Simulation summary

compound & case & theory & remark & result \\
\hline
amorphous multicomponent oxide with In, Ga and Zn cations in a mole ratio of 3:1:1 & 14 Zn atoms, defect-free, quenched sample 3 & HSE06 on r2SCAN geometries & such values missed their lab check; a learned potential made the glass & ⁶⁷Zn C_Q magnitude averaged over all sites 25.8 MHz; average magnitude of C_Q(⁶⁷Zn) for the 12 Zn atoms bonded to 4 O 25.6 MHz \\
dissociation of SiCl3OC(CH3)(CHC(CH3)(O))* into acac* and SiCl3* on Si-terminated NiSi2(111) & acac: acetylacetonate & harmonic transition-state theory on rev-vdW-DF2 & this method missed its lab check on barriers; only an estimate, as no saddle converged & lg(k_rev/s⁻¹) at 300 °C, site-normalised, unit coverages -0.3; log₁₀ of the surface reaction probability per collision from the gas phase at 300 °C -2.2 \\
amorphous InGaZnO4 of low density (4.75 g/cm³) & Ga atom (bonded to 4 O; 2.45 Å from the defect) at an O vacancy holding two H (charge +2; as one H on metal and a hydroxyl; the missing O was bonded to 2 In and 1 Ga; nearest metals Ga at 1.7 Å, In at 2.0 Å, In at 2.4 Å, Ga at 3.3 Å and Zn at 3.8 Å) & DFT-r2SCAN & not checked against measurements; a learned potential made the glass; without the cell's charged background, about 0.2 eV higher per unit of positive charge; with the core hole its sign may differ & Ga 1s BE shift (initial state only) vs. mean Ga BE of the defect-free film 0.24 eV; initial-state Ga 1s core-level binding energy shift relative to the same atom in the defect-free structure 0.46 eV \\
gas-phase ion-pair formation e⁻ + Sn(allyl) → Sn⁺ + allyl⁻ + e⁻ & - & B2GP-PLYP-D3(BJ)//ωB97X-D3(BJ) & not checked against measurements & 0 K thermochemical limit for the reaction 8.70 eV \\
the gas-phase ligand exchange Cu(iPr-amd) + Al(CH3)2Cl → CuCl + Al(iPr-amd)(CH3)2 & iPr-amd: N,N'-diisopropylacetamidinate & ωB97M-V//ωB97X-D3(BJ) & - & Eckart tunneling correction factor for the highest transition state at 100 °C 1; Eckart tunneling correction factor for the highest transition state at 200 °C 1; Eckart tunneling correction factor for the highest transition state at 300 °C 1; Eckart tunneling correction factor for the highest transition state at 400 °C 1 \\
Hf-doped rutile TiO2 (1 Hf replacing Ti in 8 formula units) & (101) film clamped to the lattice of SnO2, space group P1, the ideal rutile cell's axes & DFT (LDA) & not checked against measurements; for one orientation of the dopants; undoped rutile TiO2 comes out much too soft; includes local shifts around the defects & average polar displacement of Ti along a 0.025 Å; mean Ti polar displacement ⟨ub⟩ 0.025 Å; average Ti polar off-centering along c 0.012 Å \\
single Re atom on suspended graphene with a hexavacancy (one C6 ring missing) whose 6 rim atoms are each saturated with one H & - & r2SCAN+rVV10 & not checked against measurements; a trap on the path costs more to leave; assumes that the spin changes freely & permeation barrier across the sheet, referenced to the landing site 0.61 eV \\
the reaction CH2C(CH2)O* → CH2C(CH)O* + H* on Pt(111) & - & optB88-vdW//rev-vdW-DF2 & not checked against measurements & ΔE_rxn (species adsorbed separately) 0.41 eV \\